[r2SCAN] TiGe₂ (titanium germanide) (space group P6₂22): thermal expansion at 300 K (a) = 14.3 ppm/K, thermal expansion at 300 K (b) = 14.3 ppm/K, thermal expansion at 300 K (c) = 9.8 ppm/K
[r²SCAN+U] kotoite-type Mn₃(BO₃)₂: thermal expansion at 300 K (a) = 8.3 ppm/K, thermal expansion at 300 K (b) = 13.1 ppm/K, thermal expansion at 300 K (c) = 5.4 ppm/K
[r2SCAN] Ag3O (space group P-31m): thermal expansion at 300 K (a) = 22.0 ppm/K, thermal expansion at 300 K (b) = 22.0 ppm/K, thermal expansion at 300 K (c) = 3.6 ppm/K
[r2SCAN] orthorhombic BaSiO₃: thermal expansion at 300 K (a) = 13.4 ppm/K, thermal expansion at 300 K (b) = 18.2 ppm/K, thermal expansion at 300 K (c) = 3.7 ppm/K